Computed values

Q: What does PBE0@PBE give for Ge<sub>8</sub>S<sub>3</sub>Se<sub>4</sub>Te (space group Pm, #6) (under +1.5% shear between [001] and [010])?
A: The theoretical lowest direct bandgap is 1.643 eV.

Task: estimate the PBE result for Sc<sub>2</sub>FeBiO<sub>6</sub> (space group R3, #146).
Answer: mean atomic volume 12.6 Å³ per atom

Task: estimate the PBEsol result for Co<sub>3</sub>Fe (space group Pm-3m, #221).
Answer: Debye temperature from elastic constants 495.9 K

Q: What does PBEsol give for Pb<sub>2</sub>Bi (space group P6/mmm, #191)?
A: The mean atomic volume is 30.8 Å³ per atom.

Q: What does r2SCAN give for Ag<sub>6</sub>SiSb (space group Pmm2, #25)?
A: The theoretical electronic band gap is 0.00 eV.

Q: What does SevenNet-0 (machine-learned potential) give for Sr<sub>2</sub>CuBiO<sub>6</sub> (space group Fm-3m, #225)?
A: The mean atomic volume is 13.7 Å³ per atom.

Q: What does PBEsol0 give for ScInN2 (space group R-3m) (+1.5% uniaxial strain along [0001], other dimensions held)?
A: The theoretical electronic band gap is 3.51 eV.

Q: What does PBEsol give for Ti<sub>3</sub>NbCo<sub>12</sub> (space group Cmmm, #65) (biaxial ε<sub>∥</sub> = -2.25%, (010) plane)?
A: The lattice parameter a is 6.914 Å, the unit cell dimension b is 10.17 Å, the cell parameter along the c axis is 4.889 Å, the ρ is 9.114 g/cm3, the mean nearest-neighbor separation is 2.436 Å and the smallest first-neighbour distance of cobalt is 2.428 Å.